Computed values

sodium manganese trichloride (R-3), biaxially strained by -3% in the (11-20) plane by optB86b-vdW => magnetic moment per atom 1.00 μB per atom
Fe-Ru-Zn compound Fe2RuZn3 (P4/mmm), in the Fe2RuAl3 lattice by DFT (r2SCAN) (remark: doubtful: it relaxed to a cell whose proportions differ from the given one's by over 8%) => magnetic moment per atom 1.01 μB per atom